DFT results

We ran r²SCAN on an O atom (neighbours Ga at 1.81 Å (which has 4 O), Zn at 1.93 Å (5 O), In at 2.20 Å (4 O); 2.78 Å from the defect) at interstitial H (charge -1; as H on metal; nearest metals In at 1.8 Å, In at 2.8 Å, Ga at 3.0 Å, Zn at 3.2 Å and In at 3.3 Å) in a-InGaZnO4 (low density, 5.24 g/cc) (remark: not checked against measurements; a learned potential made the glass; usually not the lowest form at this charge; includes a lasting rearrangement of the glass; without the cell's charged background, about 0.2 eV higher per unit of positive charge; with the core hole its sign may differ) and found that its O 1s binding energy shift without final-state effects, relative to the O average in the defect-free film is -0.31 eV and its initial-state contribution to the O 1s binding energy shift, referenced to the same atom with no defect present is -0.57 eV.